Crystal & Case & Theory & Remark & Energy of the segregated solute minus that of the solute on a substitutional site in bulk Ir [eV] \\
\hline
F solute at the Σ5(210)[001] STGB in fcc Ir & most favorable interstitial site, 1 solute per 0.83 nm² of boundary & r²SCAN & this method missed its lab check & -1.17 \\